| Crystal | Space group | Case | Method | Remark | Result |
|---|---|---|---|---|---|
| Mo(110) (bare) against a-Si₃N₄ terminated by NH₂ at 4.3 per nm² and NH at 4.3 per nm² | - | initial uptake of MoCl5 after the inhibitor pyrrole (100 Pa; a full layer wherever it stays), precursor gas at 10 Pa | transition-state theory on rev-vdW-DF2//r2SCAN+rVV10 (no better than guessing on published processes) | this method missed its lab check on sticking probabilities; first steps on ideal surfaces, not a film's selectivity; one patch of a glass that a learned potential made; the limits are for a further step that takes 1 s or no time; the slab has a lower form; this approach missed its lab check on selectivity; uptake on Mo(110) is rough; uptake on Si3N4 is rough | lower limit of log10 of the uptake-rate ratio Mo(110)/Si₃N₄ at 250 °C -2.6; lower limit of log10 of the uptake-rate ratio Mo(110)/Si₃N₄ at 400 °C -5.2; lower limit of log10 of the uptake-rate ratio Mo(110)/Si₃N₄ at 550 °C -7.6; upper limit of the log10 uptake-rate ratio Mo(110)/Si₃N₄ at 250 °C 0.0; upper limit of the log10 uptake-rate ratio Mo(110)/Si₃N₄ at 400 °C -2.4; upper limit of the log10 uptake-rate ratio Mo(110)/Si₃N₄ at 550 °C -1.8 |
| Cu(cod) adsorbed on Al-terminated θ-CuAl2(001) | - | cod: 1,5-cyclooctadiene | optB88-vdW//rev-vdW-DF2 | the same calculation in rev-vdW-DF2 missed its lab check | formation energy (reference species: Cu(s), CH₄(g), H₂(g)) 7.07 eV |
| atomic oxygen adsorbed on a freestanding monolayer of gray arsenic | - | - | r2SCAN+rVV10 + SOC | an unsure charge correction; such values missed their lab check | ε(0/−2) − Ev 2.43 eV; Ec − ε(0/−2) -0.64 eV; ε(0/-2) − E_vac -3.11 eV |
| a shorted capacitor of wurtzite Al0.67Sc0.33N (0001) between Ti-ended TiN(111) electrodes | - | 8 cation planes thick, ordered alloy with zigzag chains of the rarer cation, rock-salt TiN strained to fit the film, abrupt single-domain model, with 1/3 N removed for each outermost cation at its top interface, polarized toward the top interface, planes counted from the interface that the polarization points away from | r2SCAN+rVV10 | not checked against measurements; the electrode is strained by up to 5.6% | layer-resolved density of states at EF for cation layer 7 0.016 per eV per cation; layer-resolved density of states at EF for cation layer 8 0.037 per eV per cation |
| hydroxylated α-cristobalite SiO₂(101) (single silanols, 4.9 OH/nm²) | - | band of the O-H stretch of weakly hydrogen-bonded OH bonded to Si (one mode per cell) at the reacting site after the step O-HfCl3* + N2H4 → O-HfCl2(NHNH2)* + HCl (earlier: HfCl4 binds at O-H and loses Cl as HCl), in-plane cell area of 1.6 nm² | r2SCAN+rVV10 | the product may have lower forms | average bond length for the stretching mode 0.965 Å; Cartesian harmonic force constant k coupling the two atoms along their bond 48.0 eV/Å²; H···Cl H-bond distance 2.48 Å |
| WC | P6̄m2 | Ag in an interstitial position | PBEsol on r2SCAN geometries | not checked against measurements; it pushes an atom of C off its site | heat of solution of Ag from bulk silver 13.23 eV |
| electron-attachment-induced H₂O loss from gas-phase GaH(OH₂) giving GaH⁻ | - | - | ωB97M-V//ωB97X-D3(BJ) | not checked against measurements | thermochemical reaction threshold ΔE(0 K) 0.21 eV |
| clean Si(100)-p(2×2) surface with asymmetric dimers | - | surface Si atom (bonded to 3 Si, and to N of the adsorbate; 0.3 Å below the adsorbate-free surface's top heavy atom; one of 2 alike) beside intact adsorbed Al(NMe2)3, adsorbed at a surface density of 0.85 × 10¹⁴ per cm² | r2SCAN on r2SCAN+rVV10 geometries | - | net Bader charge of the silicon atom in the ground state 0.42 e; Bader charge of Si with the core hole (hole charge included) -0.48 e; full span of initial-state Si 2p3/2 XPS shifts within the set of like atoms (highest − lowest) 0.08 eV |